compound, symmetry, case, functional, remark, result
"H-saturated Si(100)-2×1 (two H per dimer, one on each Si)", -, "band of the bend of SiH bonded to three Si (4 modes per cell) at the reacting site before the step Si-H* + MoO2Cl2 → Si-MoO2Cl* + HCl, lateral cell size 1.2 nm²", r²SCAN+rVV10, -, intensity-weighted band center in the harmonic approximation 619 1/cm; harmonic frequency with H replaced by D 458 1/cm
hydroxylated (0001) surface of α-Al2O3 at a bridging OH coverage of 15.3 nm⁻², -, "band of the O-H stretch of weakly hydrogen-bonded OH bonded to two Al (2 modes per cell) at the reacting site after the step O-H* + SiMe3(NMe2) → O-SiMe3* + HNMe2, lateral cell size 1.4 nm²", rev-vdW-DF2, such values missed their lab check in r2SCAN+rVV10; the product may have lower forms, intensity-weighted band center in the harmonic approximation 3727 1/cm
"SiO2(101) (α-cristobalite, 4.9 single silanols/nm²)", -, "band of the umbrella of CH3 bonded to N (4 modes per cell) at the reacting site before the step O-Hf(C5H5)(NMe2)2* → O-HfH(C5H5)(NMe2)* + MeN=CH2 (earlier: HfCp(NMe2)3 binds at O-H and loses NMe2 as HNMe2), lateral cell size 1.6 nm²", r²SCAN+rVV10, such values missed their lab check in r2SCAN+rVV10, intensity-weighted band center in the harmonic approximation 1444 1/cm; harmonic frequency with H replaced by D 1079 1/cm
zinc-blende ZnS, -, "Na-H pair (Na_Zn–H_i), charge 0, C3v symmetry, local vibrational mode: the highest of 8, mainly a stretch of S-H", RPBE at r²SCAN's lattice, -, vibrational wavenumber in the harmonic approximation using a cell with 64 sites and a single k point 2558 1/cm
gaseous AlHFCl⁻, -, "doublet, anion of: chlorofluorohydridoaluminium", ωB97X-D3(BJ), -, "harmonic frequency ω_1 (of 6 modes, lowest first) 187 1/cm; harmonic frequency ω_2 (of 6 modes, lowest first) 398 1/cm; harmonic frequency ω_3 (of 6 modes, lowest first) 574 1/cm; harmonic frequency ω_4 (of 6 modes, lowest first) 606 1/cm; harmonic frequency ω_5 (of 6 modes, lowest first) 703 1/cm; harmonic frequency ω_6 (of 6 modes, lowest first) 1710 1/cm"
monoclinic ZrO2, P21/c, "C on O's site next to C on O's site, charge +4, at a 3-fold site of O, C1 symmetry, local vibrational mode: the highest of 3, shared by the defect's C and C", r²SCAN, "its lab check passed, but had no case like this", ν_harm 1549 1/cm; harmonic wavenumber for ¹²C → ¹³C isotopic substitution at both C sites of the defect 1489 1/cm
bare Mo(110), -, "band of the umbrella of CH3 bonded to C (one mode per cell) at the reacting site after the step EtSH → SEt* + H* (EtSH dissociates at a bond to H), 1.1 nm² cell", PBEsol, such values missed their lab check in r2SCAN+rVV10; the product may have lower forms, ν̃_harm 1330 1/cm
gaseous SeF2⁻, -, "doublet, anion of: selenium difluoride", ωB97X-D3(BJ), -, "harmonic frequency ω_1 (of 4 modes, lowest first) 68 1/cm; harmonic frequency ω_2 (of 4 modes, lowest first) 71 1/cm; harmonic frequency ω_3 (of 4 modes, lowest first) 393 1/cm; harmonic frequency ω_4 (of 4 modes, lowest first) 448 1/cm"
β-Si3N4(0001) surface terminated with 6.0 NH2 and 6.0 NH per nm², -, "band of the scissor of NH2 bonded to Si (2 modes per cell) at the reacting site before the step N-H* + SiMe3Cl → N-SiMe2Cl* + CH4, lateral cell size 1.5 nm²", PBEsol, such values missed their lab check in r2SCAN+rVV10, intensity-weighted band center in the harmonic approximation 1441 1/cm
monoclinic HfO2, P21/c, "Lu on Hf's site next to Si on Hf's site, charge -1, C1 symmetry, local vibrational mode: the highest of 2, mainly a stretch of O-Si", PBEsol at r²SCAN's lattice, "its lab check passed, but had no case like this", ν_harm 936 1/cm
gaseous InH2I⁻, -, "doublet, anion of: dihydridoiodoindium", ωB97X-D3(BJ), -, "harmonic frequency ω_1 (of 6 modes, lowest first) 155 1/cm; harmonic frequency ω_2 (of 6 modes, lowest first) 401 1/cm; harmonic frequency ω_3 (of 6 modes, lowest first) 490 1/cm; harmonic frequency ω_4 (of 6 modes, lowest first) 605 1/cm; harmonic frequency ω_5 (of 6 modes, lowest first) 1590 1/cm; harmonic frequency ω_6 (of 6 modes, lowest first) 1597 1/cm"
gaseous SiHF2, -, name: difluorosilyl radical, ωB97X-D3(BJ), -, "harmonic frequency ω_1 (of 6 modes, lowest first) 307 1/cm; harmonic frequency ω_2 (of 6 modes, lowest first) 756 1/cm; harmonic frequency ω_3 (of 6 modes, lowest first) 759 1/cm; harmonic frequency ω_4 (of 6 modes, lowest first) 860 1/cm; harmonic frequency ω_5 (of 6 modes, lowest first) 933 1/cm; harmonic frequency ω_6 (of 6 modes, lowest first) 2175 1/cm"
bixbyite indium sesquioxide, "Ia-3, No. 206", "C-Zn pair (C_O–Zn_In), charge +3, C1 symmetry, local vibrational mode: the 3rd highest of 3, mainly a stretch of Zn-C", PBEsol at r²SCAN's lattice, "its lab check passed, but had no case like this", ν_harm 749 1/cm
B4 zinc monoxide, -, "Mg-for-Zn substitution, charge 0, C3v symmetry, local vibrational mode: the highest of 2, 2-fold degenerate, in a phonon gap", r²SCAN, "its lab check passed, but had no case like this", ν_harm 313 1/cm; harmonic wavenumber ν̃ of the ²⁶Mg-labelled defect (²⁶Mg replacing ²⁴Mg) 308 1/cm
clean GaN(10-10), -, "band of the Ga-O stretch of OH bonded to Ga (one mode per cell) at the reacting site after the step H2O(g) → OH* + H* (at two bonded surface atoms (bare Ga and bare N)), lateral cell size 1.3 nm²", r²SCAN+rVV10, the product may have lower forms, ν̃_harm 663 1/cm; harmonic frequency with H replaced by D 676 1/cm
2H-MoS2, P63/mmc, "F on S's site next to interstitial H, 2H polytype, at the measured lattice, charge 0, Cs symmetry, local vibrational mode: the highest of 3, mainly a stretch of Mo-H", HSE06, -, ν_harm 2122 1/cm